According to r2SCAN+rVV10, GdTe2O5Cl in I4/mmm has a calculated min. direct gap of 3.37 eV.
According to r2SCAN, EuPdP in P63/mmc, no. 194 has a magnetic moment per atom of 2.22 μB/atom.
According to r2SCAN, Li4Mo3O8 in R3m has a ρ_calc of 5.26 g/cm3, a signed distance to the hull of all other phases (positive above) of -14 meV/atom and a cohesive energy of 5.28 eV atom⁻¹.
At the r2SCAN+rVV10 level, Th3O4S2 in Pnma shows an E_f of -3.55 eV atom⁻¹.